Calculations on Hf3Ge3N8 (space group R-3m) (-3% biaxial strain in the (11-20) plane) with r2SCAN yield a softest optical mode frequency at q = 0 (negative if unstable) of 81.43 cm-1, an orientationally averaged electronic relative permittivity εr,∞ of 7.556 and a static refractive index n(0) averaged over directions of 2.749. With Stillinger-Weber (force field), we obtain for Zn2CdSeTe2 (space group I-4m2) a softest optical mode frequency at q = 0 (negative if unstable) of 70.75 cm-1. Calculations on BaMg2Ag2 (space group I4/mmm) with LDA yield a softest optical mode frequency at q = 0 (negative if unstable) of 88.16 cm-1. With PBEsol, we obtain for ZnY2GeO6 (space group R3) a softest optical mode frequency at q = 0 (negative if unstable) of 147.6 cm-1, an orientationally averaged electronic relative permittivity εr,∞ of 4.580, a static refractive index n(0) averaged over directions of 2.140 and a birefringence Δn (ne − no) of -0.061. With PET-OMAD-S (machine-learned potential), we obtain for Al4P2AsSb (space group I-42m) a softest optical mode frequency at q = 0 (negative if unstable) of 97.65 cm-1, an average κL at 300 K of 30.65 W/(m K), an in-plane (⊥ c) lattice thermal conductivity at 300 K of 33.38 W/(m K), a phonon thermal conductivity along the c-axis at 300 K of 25.19 W/(m K) and a κl,avg (300 K, no isotope scattering) of 31.30 W/(m K). With PBEsol, we obtain for Sr4N2HI (space group R-3m) (on the lattice of Ba4N2HI) a softest optical mode frequency at q = 0 (negative if unstable) of 23.98 cm-1, an orientationally averaged electronic relative permittivity εr,∞ of 5.377, a static refractive index n(0) averaged over directions of 2.319 and a birefringence Δn (ne − no) of -0.049. With PBEsol, we obtain for MnBaAs (space group P4/nmm) a softest optical mode frequency at q = 0 (negative if unstable) of 62.49 cm-1. With PET-MAD-S 1.6 (machine-learned potential), we obtain for MgPt2In (space group P4/mmm) a softest optical mode frequency at q = 0 (negative if unstable) of 83.03 cm-1. With HISS, we obtain for InFe3 (space group Pm-3m) a softest optical mode frequency at q = 0 (negative if unstable) of 134.7 cm-1. With rVV10, we obtain for ordered GeS0.5Se1.5 (space group Pm) a softest optical mode frequency at q = 0 (negative if unstable) of 67.91 cm-1. Calculations on C3H12GaN (space group R3m) with rVV10 (remark: doubtful: two programs disagree under rVV10) yield a softest optical mode frequency at q = 0 (negative if unstable) of -71.05 cm-1. With PET-OMat-S (machine-learned potential), we obtain for Ir2LaGeSi (space group I4mm) a softest optical mode frequency at q = 0 (negative if unstable) of 106.5 cm-1. Calculations on CrB-type tantalum monoboride (+1.6% biaxial strain in the (001) plane) with HSE06 yield a softest optical mode frequency at q = 0 (negative if unstable) of 156.8 cm-1. With r2SCAN, we obtain for CaNaCsH4 (space group I4mm) (remark: doubtful: it relaxed to a cell whose proportions differ from the given one's by over 8%) a softest optical mode frequency at q = 0 (negative if unstable) of -162.1 cm-1, an orientationally averaged electronic relative permittivity εr,∞ of 2.836, a static refractive index n(0) averaged over directions of 1.684 and a birefringence Δn (ne − no) of -0.036. Calculations on FeNi3 (space group I4/mmm) with SevenNet-l3i5 (machine-learned potential) yield a softest optical mode frequency at q = 0 (negative if unstable) of 175.7 cm-1. Calculations on ordered Mg0.5Cd0.25Zn0.25Te (space group R3m) with SevenNet-l3i5 (machine-learned potential) yield a softest optical mode frequency at q = 0 (negative if unstable) of 24.46 cm-1. Calculations on Cd7S4TeSe2 (space group Cm) with Stillinger-Weber (force field) yield a softest optical mode frequency at q = 0 (negative if unstable) of 48.42 cm-1. Calculations on ordered MoPtSe3.5Te0.5 (space group P3m1) (on the lattice of Zr2Pt2Se7Te) with r2SCAN+rVV10 yield a softest optical mode frequency at q = 0 (negative if unstable) of 10.83 cm-1. With r2SCAN, we obtain for SnS2 (space group Fd-3m) a softest optical mode frequency at q = 0 (negative if unstable) of 63.67 cm-1. With LDA, we obtain for cadmoselite (cadmium selenide) (+2% biaxial strain in the (10-10) plane) a softest optical mode frequency at q = 0 (negative if unstable) of 34.91 cm-1. With PBEsol, we obtain for Zr2YN3 (space group P-3m1) a softest optical mode frequency at q = 0 (negative if unstable) of 144.2 cm-1. Calculations on TlK2CsCl4 (space group P2/m) (+1.6% biaxial strain in the (001) plane) with r2SCAN yield a softest optical mode frequency at q = 0 (negative if unstable) of 30.37 cm-1, an orientationally averaged electronic relative permittivity εr,∞ of 2.617 and a static refractive index n(0) averaged over directions of 1.618. With r2SCAN, we obtain for SrRuCdH6 (space group R3m) a softest optical mode frequency at q = 0 (negative if unstable) of 95.61 cm-1. With PET-OMat-S (machine-learned potential), we obtain for AlCu2Ni (space group P4/mmm) a softest optical mode frequency at q = 0 (negative if unstable) of 166.0 cm-1. Calculations on BaZrF6 (barium hexafluorozirconate) (space group Cmme) with PBEsol yield a softest optical mode frequency at q = 0 (negative if unstable) of 29.27 cm-1, an orientationally averaged electronic relative permittivity εr,∞ of 2.604 and a static refractive index n(0) averaged over directions of 1.614. With EAM (force field), we obtain for Mo4Ta (space group I4/m) (+1.2% biaxial strain in the (001) plane) a softest optical mode frequency at q = 0 (negative if unstable) of 135.3 cm-1. With r2SCAN, we obtain for Ru3Mn3NbTa2Ti3 (space group Cmm2) a softest optical mode frequency at q = 0 (negative if unstable) of 118.5 cm-1. With r2SCAN, we obtain for ordered Zr0.5Ti0.5GeO4 (space group Immm) (at 5 GPa) a softest optical mode frequency at q = 0 (negative if unstable) of 54.82 cm-1. Calculations on Pd2NaH (space group Fd-3m) with PBEsol yield a softest optical mode frequency at q = 0 (negative if unstable) of 48.78 cm-1. Calculations on ordered Mg0.25Cd0.75S0.25Se0.75 (space group R3m) (-1% biaxial strain in the (0001) plane) with HSE06 yield a softest optical mode frequency at q = 0 (negative if unstable) of 30.37 cm-1. Calculations on AgLiSn2Br6 (space group R3) with r2SCAN yield a softest optical mode frequency at q = 0 (negative if unstable) of 34.68 cm-1, an orientationally averaged electronic relative permittivity εr,∞ of 4.245, a static refractive index n(0) averaged over directions of 2.060 and a birefringence Δn (ne − no) of -0.033. With PBEsol, we obtain for ilmenite-type NiMnO3 (space group R-3) (-2% biaxial strain in the (0001) plane) a softest optical mode frequency at q = 0 (negative if unstable) of 200.6 cm-1.